Compound & Space group & Case & Theory & Remark & Net magnetic moment [μB/atom] \\
\hline
VHf2NbO8 & I-4 & on the lattice of AlHf2NbO8 & GGA-PBEsol & - & 0.17 \\
FeNiB & Fmmm & +1.5% uniaxial strain along [001] & GGA-PBEsol & - & 0.55 \\
MnFeNi₂ & C2/m & [100] axis strained uniaxially by -1% & AM05 & not the ground state & 1.37 \\
MnRu₃ & P4/mmm & lattice fixed to that of MnFe₃ & GGA-PBEsol & - & 0.53 \\